4H-silicon carbide, Zn(Si) defect, 4H crystal, h site of the Si sublattice, uncharged defects, spin 2S = 2, n_def = 1×10²⁰ cm⁻³, mean over all directions by PBEsol (partly with r²SCAN force constants) + T-matrix and Boltzmann transport (remark: the same calculation in r2SCAN missed its lab check; leaves out scattering by the defect's spin or reorientation; rough, as its electronic state depends on the k-points; sensitive to a small gap between the defect's levels) => κph at 300 K for a 20 nm phonon-boundary scattering length 23.0 W/mK, κph at 300 K for a 100 nm phonon-boundary scattering length 46.1 W/mK, κph at 300 K for a 1000 nm phonon-boundary scattering length 78.7 W/mK
monoclinic zirconia, Sn(Zr) defect, isotropic average, with 1e20 neutral defects per cm³ by HSE06 (partly with r²SCAN force constants) + T-matrix and Boltzmann transport (remark: the same calculation in r2SCAN missed its lab check; the host's anharmonic force constants fit less well than usual) => lattice thermal conductivity at 300 K with defect scattering from the mass difference only 11.0 W/mK, κL (300 K, defect IFC perturbation only) 10.3 W/mK
wurtzite gallium nitride, H(i) defect, charge state +1, free-carrier scattering neglected, defect concentration 1 × 10²⁰ cm⁻³, directionally averaged by PBEsol (partly with r²SCAN force constants) + T-matrix and Boltzmann transport (remark: the same calculation in r2SCAN missed its lab check on dopants that give free carriers; the defect's scattering is probably a little low; rough, as an atom is too loosely held to be harmonic) => κph at 300 K for a 20 nm phonon-boundary scattering length 15.7 W/mK, κph at 300 K for a 100 nm phonon-boundary scattering length 33.3 W/mK, κph at 300 K for a 1000 nm phonon-boundary scattering length 56.1 W/mK
cubic gallium arsenide, Na(i) defect, 1E20 defects/cc, defect charge +1, free-carrier scattering off by HSE06 (partly with r²SCAN force constants) + T-matrix and Boltzmann transport (remark: the same calculation in r2SCAN missed its lab check on dopants that give free carriers; the defect's scattering is probably a little low) => lattice thermal conductivity at 300 K with defect scattering from force-constant changes only (defect mass neglected) 34.5 W/mK